With r²SCAN with HSE06 band edges, we obtain for an oxygen vacancy (V(O)) in bixbyite dysprosium(III) oxide (in the growth that favours it most) a defect formation energy at the valence band maximum (q = +2) of -6.58 eV, a defect formation energy at the valence band maximum (q = +1) of -3.61 eV, a defect formation energy at the valence band maximum (q = 0) of 0.55 eV, a defect formation energy at the valence band maximum (q = -1) of 5.83 eV and a defect formation energy at the valence band maximum (q = -2) of 11.65 eV. Calculations on an oxygen-on-nitrogen substitution (O(N)) in magnesium boronitride (space group #123) (site 1c at 0.5 0.5 0) with hybrid DFT (HSE06) yield a (+/0) donor level above the valence band of 1.24 eV and a (+/0) donor level below the conduction band of 0.02 eV. With DD-RSH-CAM, we obtain for a terbium-on-rubidium substitution (Tb(Rb)) in rubidium dihydrogen phosphite (space group #14) (site 4e at 0.05 0.02 0.23) (remark: further charges may be stable; 4f levels left out) a (2+/0) transition level above the valence band of 7.24 eV and a (2+/0) transition level below the conduction band of 3.96 eV. With r²SCAN with HSE06 band edges, we obtain for N on O's site in Li4GeO4 (space group Cmcm) (site 8f at 0 0.2 0.51, in the growth that favours it most) a formation energy (E_F = E_g/2) of 2.60 eV.